Task: estimate the LDA result for ordered Ga$_{0.25}$Al$_{0.75}$N in No. 6 (Pm order with 33% unlike pairs) (remark: doubtful: it includes the strain energy of another functional's geometry).
Answer: energy relative to the Pmc21 order with 42% unlike pairs 1.645 meV/atom